Computed values

gas-phase dissociative ionization e⁻ + Ti(NH2)2(NMe2)2 → Ti(NH2)(NMe2)2 + NH2⁺ + 2 e⁻ by PBE0-D3(BJ)//ωB97X-D3(BJ) (remark: not checked against measurements) -> thermochemical threshold energy at 0 K 14.73 eV
the aqueous cleavage of the Hf-O bond of Hf(OH)3-OY(OH)2(H2O) (a cluster model of doped or mixed HfO2) by F⁻, 3 further explicit waters, etchant at 1 mol/L, a path on which the metal first binds the new group by r²SCAN-D4/SMD//B3LYP-D4 (remark: this method missed its lab check; includes the metal's uptake of water; the metal may hold too few waters; forms with a further bridge, which can be much lower, were left out) -> Gibbs energy of the reactant complex relative to the separated reactants (25 °C) -61.3 kJ/mol, Gibbs energy of the first transition state relative to the separated reactants (Hf-F forms, 25 °C) -37.9 kJ/mol, Gibbs energy of the intermediate relative to the separated reactants (with the bond whole and a new group other than water on the metal, 25 °C) -104.0 kJ/mol, Gibbs energy of the second transition state relative to the separated reactants (Hf-O breaks, 25 °C) -52.4 kJ/mol, Gibbs energy of the product complex relative to the separated reactants (25 °C) -62.9 kJ/mol